First-principles data

| formula | system | method | remark | result |
|---|---|---|---|---|
| Hf0.5Zr0.5O2:(Sr,W) in the polar Pca2₁ phase, on 3.12% and 3.12% of cation sites respectively | zero external stress, one Hf15Zr15SrWO64 SQS supercell, one domain, index 1 for the long axis and 3 for the polar axis, pointing along P relative to fluorite | HSE06 hybrid DFT | not checked against measurements | elastic tensor component C11 286 GPa; elastic tensor component C22 387 GPa; elastic tensor component C33 376 GPa; elastic tensor component C23 123 GPa; elastic tensor component C13 77 GPa; elastic tensor component C12 110 GPa |
| ZrO2:(Sr,W) in the polar Pca2₁ phase, on 6.25% and 6.25% of cation sites respectively | zero external stress, one Zr28Sr2W2O64 SQS supercell, one domain, index 1 for the long axis and 3 for the polar axis, pointing along P relative to fluorite | r²SCAN+rVV10 | not checked against measurements | elastic tensor component C11 310 GPa; elastic tensor component C22 353 GPa; elastic tensor component C33 340 GPa; elastic tensor component C23 117 GPa; elastic tensor component C13 94 GPa; elastic tensor component C12 121 GPa |
| Hf0.5Zr0.5O2:(Mg,W) in the polar Pca2₁ phase, on 6.25% and 6.25% of cation sites respectively | zero external stress, one Hf14Zr14Mg2W2O64 SQS supercell, one domain, index 1 for the long axis and 3 for the polar axis, pointing along P relative to fluorite | r2SCAN meta-GGA | not checked against measurements | elastic tensor component C11 307 GPa; elastic tensor component C22 375 GPa; elastic tensor component C33 373 GPa; elastic tensor component C23 119 GPa; elastic tensor component C13 82 GPa; elastic tensor component C12 116 GPa |
| Hf0.5Zr0.5O2:(Si,Ce) in the polar Pca2₁ phase, on 3.12% and 3.12% of cation sites respectively | zero external stress, one Hf15Zr15SiCeO64 SQS supercell, one domain, index 1 for the long axis and 3 for the polar axis, pointing along P relative to fluorite | DFT (PBEsol) | not checked against measurements | elastic tensor component C11 366 GPa; elastic tensor component C22 370 GPa; elastic tensor component C33 355 GPa; elastic tensor component C23 129 GPa; elastic tensor component C13 115 GPa; elastic tensor component C12 147 GPa |
| titanium-doped Hf0.75Zr0.25O2 in the polar Pca2_1 phase, Ti on 6.25% of cation sites | zero external stress, one Hf23Zr7Ti2O64 SQS supercell, one domain, index 1 for the long axis and 3 for the polar axis, pointing along P relative to fluorite | DFT (PBEsol) | not checked against measurements | elastic tensor component C11 355 GPa; elastic tensor component C22 385 GPa; elastic tensor component C33 376 GPa; elastic tensor component C23 123 GPa; elastic tensor component C13 101 GPa; elastic tensor component C12 135 GPa |
| ZrO2:(Ca,Ta) in the polar Pca2₁ phase, on 6.25% and 12.5% of cation sites respectively | zero external stress, one Zr26Ta4Ca2O64 SQS supercell, one domain, index 1 for the long axis and 3 for the polar axis, pointing along P relative to fluorite | r²SCAN+rVV10 | not checked against measurements | elastic tensor component C11 339 GPa; elastic tensor component C22 375 GPa; elastic tensor component C33 372 GPa; elastic tensor component C23 128 GPa; elastic tensor component C13 110 GPa; elastic tensor component C12 133 GPa |
| polar orthorhombic Hf0.5Zr0.5O2 (Pca2₁) with C on 1.56% of anion sites, charge-compensated by vacancies on 1.56% of O sites | zero external stress, one Hf16Zr16CO62 SQS supercell, one domain, index 1 for the long axis and 3 for the polar axis, pointing along P relative to fluorite | DFT-LDA | not checked against measurements | elastic tensor component C11 397 GPa; elastic tensor component C22 418 GPa; elastic tensor component C33 412 GPa; elastic tensor component C23 146 GPa; elastic tensor component C13 135 GPa; elastic tensor component C12 165 GPa |
| orthorhombic Pca2_1 Hf0.5Zr0.5O2 with La and Ti on 12.5% and 6.25% of the cation sites and compensating V_O on 3.12% of the O sites | zero external stress, one Hf13Zr13La4Ti2O62 SQS supercell, one domain, index 1 for the long axis and 3 for the polar axis, pointing along P relative to fluorite | r2SCAN meta-GGA | not checked against measurements | elastic tensor component C11 282 GPa; elastic tensor component C22 342 GPa; elastic tensor component C33 339 GPa; elastic tensor component C23 122 GPa; elastic tensor component C13 89 GPa; elastic tensor component C12 122 GPa |
| HfO2:Na (Pca2₁, 6.25% cation-site substitution, 4.69% of O sites vacant for charge balance) | zero external stress, one Hf30Na2O61 SQS supercell, one domain, index 1 for the long axis and 3 for the polar axis, pointing along P relative to fluorite | r2SCAN meta-GGA | not checked against measurements | elastic tensor component C11 278 GPa; elastic tensor component C22 383 GPa; elastic tensor component C33 397 GPa; elastic tensor component C23 133 GPa; elastic tensor component C13 97 GPa; elastic tensor component C12 133 GPa |
| w-ZnO with 8.33% Sc and 4.17% compensating vacancies on the cation sublattice | 0 GPa, Zn42Sc4O48 quasirandom supercell, single configuration, one polar domain | HSE06 hybrid DFT | not checked against measurements | elastic tensor component C11 188 GPa; elastic tensor component C12 109 GPa; elastic tensor component C13 87 GPa; elastic tensor component C33 113 GPa; elastic tensor component C44 41 GPa |
| Y,Cl-codoped polar orthorhombic ZrO2 (Pca2₁) with Y on 6.25% of cation sites and Cl on 3.12% of anion sites | zero external stress, one Zr30Y2O62Cl2 SQS supercell, one domain, index 1 for the long axis and 3 for the polar axis, pointing along P relative to fluorite | DFT-LDA | not checked against measurements | elastic tensor component C11 380 GPa; elastic tensor component C22 355 GPa; elastic tensor component C33 333 GPa; elastic tensor component C23 119 GPa; elastic tensor component C13 117 GPa; elastic tensor component C12 158 GPa |
| wurtzite-type Zn0.67Mg0.33O with beryllium substituted on 4.17% of the cation sites | 0 GPa, Zn30Mg16Be2O48 quasirandom supercell, single configuration, one polar domain | r²SCAN+rVV10 | not checked against measurements | elastic tensor component C11 212 GPa; elastic tensor component C12 124 GPa; elastic tensor component C13 110 GPa; elastic tensor component C33 202 GPa; elastic tensor component C44 45 GPa |
| polar orthorhombic (Pca21) Hf0.5Zr0.5O2 with Mg on 3.12% of the cation sites and Ta on 6.25% of the cation sites | stress-free, one quasi-random Zr15Hf14Ta2MgO64 cell, single domain, axis 1 the long one and 3 along the polarization as counted from fluorite | DFT (PBEsol) | not checked against measurements | elastic tensor component C11 367 GPa; elastic tensor component C22 381 GPa; elastic tensor component C33 371 GPa; elastic tensor component C23 125 GPa; elastic tensor component C13 109 GPa; elastic tensor component C12 143 GPa |
| HfO2:(Mg,Ta) in the polar Pca2₁ phase, on 3.12% and 6.25% of cation sites respectively | zero external stress, one Hf29Ta2MgO64 SQS supercell, one domain, index 1 for the long axis and 3 for the polar axis, pointing along P relative to fluorite | r2SCAN meta-GGA | not checked against measurements | elastic tensor component C11 369 GPa; elastic tensor component C22 409 GPa; elastic tensor component C33 403 GPa; elastic tensor component C23 129 GPa; elastic tensor component C13 102 GPa; elastic tensor component C12 139 GPa |
| ZrO2:(Si,Sn) in the polar Pca2₁ phase, on 3.12% and 3.12% of cation sites respectively | zero external stress, one Zr30SiSnO64 SQS supercell, one domain, index 1 for the long axis and 3 for the polar axis, pointing along P relative to fluorite | HSE06 hybrid DFT | not checked against measurements | elastic tensor component C11 274 GPa; elastic tensor component C22 381 GPa; elastic tensor component C33 381 GPa; elastic tensor component C23 128 GPa; elastic tensor component C13 74 GPa; elastic tensor component C12 106 GPa |
| HfO2:(Sr,W) in the polar Pca2₁ phase, on 6.25% and 6.25% of cation sites respectively | zero external stress, one Hf28Sr2W2O64 SQS supercell, one domain, index 1 for the long axis and 3 for the polar axis, pointing along P relative to fluorite | HSE06 hybrid DFT | not checked against measurements | elastic tensor component C11 275 GPa; elastic tensor component C22 373 GPa; elastic tensor component C33 373 GPa; elastic tensor component C23 120 GPa; elastic tensor component C13 79 GPa; elastic tensor component C12 104 GPa |
| polar orthorhombic (Pca21) Hf0.5Zr0.5O2 with Ga on 3.12% of the cation sites and P on 3.12% of the cation sites | stress-free, one quasi-random Hf15Zr15GaPO64 cell, single domain, axis 1 the long one and 3 along the polarization as counted from fluorite | r²SCAN+rVV10 | not checked against measurements | elastic tensor component C11 327 GPa; elastic tensor component C22 364 GPa; elastic tensor component C33 369 GPa; elastic tensor component C23 130 GPa; elastic tensor component C13 107 GPa; elastic tensor component C12 126 GPa |
| Y,H-codoped polar orthorhombic HfO2 (Pca2₁) with Y on 6.25% of cation sites and H on 3.12% of anion sites | zero external stress, one Hf30Y2O62H2 SQS supercell, one domain, index 1 for the long axis and 3 for the polar axis, pointing along P relative to fluorite | DFT-LDA | not checked against measurements | elastic tensor component C11 409 GPa; elastic tensor component C22 404 GPa; elastic tensor component C33 391 GPa; elastic tensor component C23 138 GPa; elastic tensor component C13 132 GPa; elastic tensor component C12 167 GPa |
| Y,Cl-codoped polar orthorhombic Hf0.5Zr0.5O2 (Pca2₁) with Y on 6.25% of cation sites and Cl on 3.12% of anion sites | zero external stress, one Hf15Zr15Y2O62Cl2 SQS supercell, one domain, index 1 for the long axis and 3 for the polar axis, pointing along P relative to fluorite | DFT-LDA | not checked against measurements | elastic tensor component C11 391 GPa; elastic tensor component C22 367 GPa; elastic tensor component C33 353 GPa; elastic tensor component C23 125 GPa; elastic tensor component C13 120 GPa; elastic tensor component C12 159 GPa |
| polar orthorhombic (Pca21) ZrO2 with Zn on 6.25% of the cation sites and W on 6.25% of the cation sites | stress-free, one quasi-random Zr28Zn2W2O64 cell, single domain, axis 1 the long one and 3 along the polarization as counted from fluorite | DFT-LDA | not checked against measurements | elastic tensor component C11 364 GPa; elastic tensor component C22 369 GPa; elastic tensor component C33 359 GPa; elastic tensor component C23 129 GPa; elastic tensor component C13 117 GPa; elastic tensor component C12 150 GPa |